Simulation summary

Compound & Space group & Case & Functional & Remark & Result \\
\hline
SrAl2O4 & P21 & -1.5% biaxial strain in the (100) plane, other dimensions held & r²SCAN & - & strain energy per atom 4.110 meV/atom; average in-plane normal stress (+ tensile, − compressive) -2.911 GPa \\
rhombohedral SrPdCl$_{6}$ & R-3m, No. 166 & - & M05-2X & doubtful: the run may have ended in a false, metastable or unconverged electronic or spin state & calculated energy gap 4.27 eV \\